According to DFT-LDA, MnIrPtAl (space group F-43m) has a density of states within about 0.2 eV of the Fermi level of 0.562 states/eV per atom, a mean Fermi velocity of 3.861 10⁵ m/s, a spin polarisation near the Fermi level of -34.87 % and a largest spin moment on one atom of 3.631 μB.
At the rVV10 level, AlB2-type ScB2 (space group P6/mmm) (ε_[0001] = +1.5%, uniaxial) shows a density of states within about 0.2 eV of the Fermi level of 0.323 states/eV per atom, a mean Fermi velocity of 5.833 10⁵ m/s, an energy relative to the unstrained cell of 2.423 meV/atom and a uniaxial stress, positive in tension of 5.117 GPa.
At the r²SCAN+SOC level, YNi2Si2 (space group I4/mmm) (+1% biaxial strain in the (110) plane) shows a density of states within about 0.2 eV of the Fermi level of 0.604 states/eV per atom, an energy relative to the unstrained cell of 2.228 meV/atom and a mean in-plane stress, positive in tension of 2.357 GPa.
At the r²SCAN-L level, SrZn2MgGa (space group I4mm) shows a density of states within about 0.2 eV of the Fermi level of 0.477 states/eV per atom.
At the r2SCAN meta-GGA level, ZrNiCu4 (space group F-43m) shows a density of states within about 0.2 eV of the Fermi level of 0.409 states/eV per atom and a resistivity times mean free path, ρλ (mean over directions) of 29.76 10⁻¹⁶ Ω m².
According to r2SCAN meta-GGA, BaPd2Sn2 (space group C2/m) (ε_[100] = +0.8%, uniaxial) has a density of states within about 0.2 eV of the Fermi level of 0.520 states/eV per atom, an energy relative to the unstrained cell of 0.172 meV/atom and a uniaxial stress, positive in tension of 0.347 GPa.
According to DFT (PBEsol), Mg6LaZr (space group P4/mmm) has a density of states within about 0.2 eV of the Fermi level of 0.594 states/eV per atom, a shear modulus (Hill average) of 30.14 GPa, a Young's modulus (Hill average) of 73.87 GPa, an elastic constant C11 of 99.25 GPa, an elastic constant C12 of 5.17 GPa and an elastic constant C13 of 32.02 GPa.
At the HSE06 hybrid DFT level, CaNiRuSi2 (space group I-4m2) (at the lattice parameters of CaPdRuSi2) shows a density of states within about 0.2 eV of the Fermi level of 0.274 states/eV per atom.
At the optB86b-vdW level, Hf2NbN2 (space group R-3m) shows a density of states within about 0.2 eV of the Fermi level of 0.413 states/eV per atom.
According to HSEsol, CaZrIr2 (space group P4/mmm) (remark: doubtful) has a density of states within about 0.2 eV of the Fermi level of 0.328 states/eV per atom and a mean Fermi velocity of 5.688 10⁵ m/s.
At the DFT-LDA level, YNiInSi2 (space group I-4m2) shows a density of states within about 0.2 eV of the Fermi level of 0.428 states/eV per atom.
At the optB86b-vdW level, Nb5Cr (space group Cmmm) shows a density of states within about 0.2 eV of the Fermi level of 1.304 states/eV per atom.
At the DFT (PBEsol) level, Y3Ru2Au (space group P4/mmm) (ε_[100] = -1.5%, uniaxial) shows a density of states within about 0.2 eV of the Fermi level of 0.458 states/eV per atom, an energy relative to the unstrained cell of 1.891 meV/atom and a uniaxial stress, positive in tension of -2.199 GPa.
At the r²SCAN+SOC level, LaEr2In (space group P4/mmm) (remark: doubtful) shows a density of states within about 0.2 eV of the Fermi level of 2.172 states/eV per atom.
At the DFT (PBEsol) level, L10 TaIr shows a density of states within about 0.2 eV of the Fermi level of 0.722 states/eV per atom, a mean Fermi velocity of 6.473 10⁵ m/s, a shear modulus (Hill average) of 121.2 GPa, a Young's modulus (Hill average) of 320.8 GPa, an elastic constant C11 of 493.1 GPa and an elastic constant C12 of 170.4 GPa.
At the HSE06 hybrid DFT level, ZrPd3 (space group I4/mmm) shows a density of states within about 0.2 eV of the Fermi level of 0.276 states/eV per atom, a mean Fermi velocity of 6.751 10⁵ m/s, a shear modulus (Hill average) of 74.09 GPa, a Young's modulus (Hill average) of 195.4 GPa, an elastic constant C11 of 238.1 GPa and an elastic constant C12 of 154.6 GPa.
At the HSE06 hybrid DFT level, CaCu3B (space group P4mm) (at the lattice parameters of CaPd3B) shows a density of states within about 0.2 eV of the Fermi level of 0.262 states/eV per atom.
According to r²SCAN-L, GaAlNAs (space group P3m1) has a density of states within about 0.2 eV of the Fermi level of 0.070 states/eV per atom.
According to DFT (PBEsol), TiCuAl2 (space group P4/mmm) has a density of states within about 0.2 eV of the Fermi level of 0.464 states/eV per atom, a mean Fermi velocity of 4.566 10⁵ m/s, a shear modulus (Hill average) of 81.22 GPa, a Young's modulus (Hill average) of 200.6 GPa, an elastic constant C11 of 214.2 GPa and an elastic constant C12 of 79.14 GPa.
According to v2-sregTM, PdRh3 (space group P-6m2) has a density of states within about 0.2 eV of the Fermi level of 1.826 states/eV per atom and a mean Fermi velocity of 3.022 10⁵ m/s.
At the DFT (PBEsol) level, Rh3Ag2Sb (space group P-3m1) (+2.4% biaxial strain in the (0001) plane, other dimensions held) shows a density of states within about 0.2 eV of the Fermi level of 0.943 states/eV per atom, an energy relative to the unstrained cell of 23.01 meV/atom and a mean in-plane stress, positive in tension of 9.239 GPa.
At the DFT (PBEsol) level, Nb2TiSiC4 (space group P3m1) (+0.8% uniaxial strain along [11-20]) shows a density of states within about 0.2 eV of the Fermi level of 0.395 states/eV per atom, an energy relative to the unstrained cell of 0.289 meV/atom and a uniaxial stress, positive in tension of 1.001 GPa.
At the WC level, CaCuO2 (space group P4/mmm) shows a density of states within about 0.2 eV of the Fermi level of 0.177 states/eV per atom and a mean Fermi velocity of 6.672 10⁵ m/s.
According to vdW-DF-cx, Ti5Ir (space group P4/mmm) has a density of states within about 0.2 eV of the Fermi level of 1.246 states/eV per atom.